First-principles data

r2SCAN run on tetragonal In11PdLa3 (P4/mmm), neutral La vacancy (V_La) (12-fold site), relative to the pure elements, supercell of 30 atoms finished: formation energy E_f = 2.97 eV